First-principles data

Task: estimate the HSE06+TS result for 2H-WS2 (No. 194) (scheme: MBD-FI, parts: layers).
Answer: exfoliation energy in HSE06+TS 34.5 meV/Å²